Q: What does PBEsol on HSE06 geometries give for a Si dangling bond (backed by two Si and one Ge, a centre of the Pb family) (charge 0; spin moment 1 μB; 0.9 Å into the Si0.75Ge0.25 from the interface; nearest its centre are Si at 0.0 Å, Si at 2.3 Å and Si at 2.3 Å) in a stack of SiO$_2$ on Si$_{0.75}$Ge$_{0.25}$(001) pseudomorphic to Si (remark: atoms' shifts narrowly missed their lab check; one small model of the interface; the alloy is an ordered stand-in)?
A: The defect-induced ΔE$_B$(Si 2p) (initial state, averaged over 3 atoms 3.7 Å from the defect center) is -0.01 eV, the initial-state Ge 2p binding energy shift due to the defect, for a single atom 3.8 Å from the defect centre is 0.03 eV, the defect-induced ΔE$_B$(Si 2p) (initial state, averaged over 2 atoms 3.9 Å from the defect center) is -0.01 eV, the initial-state O 1s binding energy shift due to the defect, for a single atom 4.0 Å from the defect centre is -0.02 eV, the initial-state Si 2p binding energy shift due to the defect, for a single atom 4.1 Å from the defect centre is -0.01 eV and the defect-induced ΔE$_B$(O 1s) (initial state, averaged over 2 atoms 4.2 Å from the defect center) is -0.01 eV.

Task: estimate the r2SCAN result for the Cu$_\text{In}$ defect in InAl$_3$P$_4$ (No. 215) (alloy with an ordered atomic arrangement) (remark: the spin is unsure).
Answer: unpaired-electron count n$_{unp}$ at a net charge of -1 1, unpaired-electron count n$_{unp}$ at a net charge of -2 0.0 and local magnetic moment on the Cu atom in charge state -1, within its PAW sphere 0.29 μ_B

Q: What does HISS give for C on Si's site next to interstitial F in 4H-SiC (P63mc) (on the hexagonal site of Si, net spin 0 μB at charge +1 and 1 μB at charge 0) (remark: one charge is never the lowest (negative U); such values missed their lab check)?
A: The emission FWHM at 0 K for electron capture in charge state +1 is 0.57 eV and the emission FWHM at 0 K for hole capture in charge state 0 is 0.48 eV.

Task: estimate the rev-vdW-DF2 result for surface-bound CH$_3$ on aluminum-terminated Ni$_2$Al$_3$(10-11).
Answer: minimum bond length from adsorbed-species carbon to surface aluminum 2.00 Å and intra-adsorbate C–H bond length 1.10 Å

Q: What does LDA give for wurtzite Zn0.67Mg0.33O with Al on 12.5% of the cation sites and compensating vacancies on 6.25% of the cation sites (stress-free, one quasi-random Zn23Mg16Al6O48 cell, uniform polarization reversal through the layered hexagonal structure) (remark: not checked against measurements)?
A: The energy barrier to polarisation reversal, ΔE$_b$ is 21.2 meV per formula unit and the relative energy of the reversed state (initial state = 0, dopants not redistributed) is -1.8 meV per formula unit.

Q: What does HSE06 give for a nearest-neighbor V$_\text{As}$–Be$_\text{Ga}$ pair in zincblende GaAs (overall spin moment 0 μB when the defect charge is +2, 1 μB when it is +1) (remark: one charge is never the lowest (negative U); such values missed their lab check)?
A: The emission FWHM at 0 K for electron capture in charge state +2 is 0.12 eV.

Q: What does r2SCAN+rVV10 give for antipolar orthorhombic Pbca ZrO$_2$ with a lutetium cation fraction of 6.25% and a compensating oxygen-vacancy concentration of 1.56% of O sites (lattice-matched to the polar phase's (111) plane under +2% biaxial strain, own minimum-energy orientation, cation disorder from a single Zr$_{30}$Lu$_2$O$_{63}$ SQS)?
A: The average Bader charge of Lu is 2.21 e, the average Bader charge of Zr is 2.69 e and the average Bader charge of O is -1.35 e.

Task: estimate the r2SCAN + transition-state theory result for interstitial H in amorphous Ga2O3 (180-atom sample no. 7) (remark: a learned potential made the glass; the activation energy is too high, to judge by measurements).
Answer: log10 of the defect diffusion coefficient in cm²/s at 100 °C, with the Fermi level at the CBM and trapping at charge -1 -16.6, log10 of the defect diffusion coefficient in cm²/s at 200 °C, with the Fermi level at the CBM and trapping at charge -1 -13.5 and log10 of the defect diffusion coefficient in cm²/s at 300 °C, with the Fermi level at the CBM and trapping at charge -1 -11.5

Task: estimate the HISS result for the Si_2Ge≡Ge• dangling bond with added Cl, near the SiO$_2$/relaxed Si$_{0.5}$Ge$_{0.5}$(001) interface (0.9 angstroms inside the Si$_{0.5}$Ge$_{0.5}$ from interface 1) (remark: one site in one model; the site was built around H, so may be tight; a lower structure may be missing; not checked against measurements).
Answer: energy change upon passivation, with atoms supplied by or released as Cl$_2$ molecules and the Fermi energy at the center of the Si$_{0.5}$Ge$_{0.5}$ bandgap (negative when exothermic) -2.20 eV and passivation energy ΔE$_{pass}$ with HCl as precursor and 1/2 H$_2$ as by-product (negative = exothermic), E$_F$ at midgap of Si$_{0.5}$Ge$_{0.5}$ -1.18 eV

Q: What does rev-vdW-DF2 give for the reaction AlH3(N(CH3)3)* → AlH2(N(CH3)3)* + H* on Al/Rh-terminated RhAl(110) precovered with 5.9 Cl per nm² (simulation cell of 1.01 nm² in the surface plane) (remark: the layer rearranges into a higher form than its reference, and a lower one may exist)?
A: The d(Al–H) at the transition state for the bond being cleaved is 2.54 Å, the ν‡ (magnitude of the imaginary frequency, fixed slab) is 446 cm⁻¹, the q$_{ads}$(TS), net Bader charge is 0.78 e and the zero-point energy correction to the forward activation energy is -0.06 eV.

Q: What does HSE06 give for a gallium dangling bond bonded to three N with Si substituted for the gallium atom, near the interface of SiO$_2$ on the polar faces of Al$_{0.25}$Ga$_{0.75}$N (0.5 Å inside Al$_{0.25}$Ga$_{0.75}$N from interface 1, where its (0001) metal face meets SiO$_2$) (remark: one site in one model; one charge is only metastable; the defect moves or rebonds away from this site; the carrier is trapped on other atoms nearby; this method missed its lab check)?
A: The E(-1/-2) − E$_V$, with E$_V$ of Al$_{0.25}$Ga$_{0.75}$N is 4.03 eV.

Q: What does r2SCAN give for Cr at the Σ3 (112)[1-10] symmetric tilt grain boundary in fcc Cu (substituting on the most compressed Cu site, one solute atom per 0.63 nm²) (remark: this method missed its lab check)?
A: The energy change on moving the solute from a substitutional site in bulk Cu to the segregation site is 0.24 eV.